First-principles data

Q: What does r2SCAN+rVV10 give for the etch step (*C)2(*CH)CH + HF(g) + HF(g) → (*C)2(*CH)CF + HF(g) + H2(g) (HF replacing H, with a second HF as the proton's relay) on diamond(100)(2×1) with a single H on every dimer atom (computational cell spanning 1.01 nm² in the surface plane)?
A: The Δμ per cell along the outward normal (final minus initial surface, any gaseous product removed) is -0.17 e Å.